Crystal  Symmetry  System  Method  Cell parameter a [Å]  Lattice parameter c [Å]  Doped-site bond distance d_avg, averaged over the 4 nearest neighbours [Å]  Volumetric strain based on volume per atom [%]
Ag₂CuSiS₄  I-4  Co_{Cu} center, 1 out of 4  GGA-PBEsol  5.503  10.27  2.195  -0.218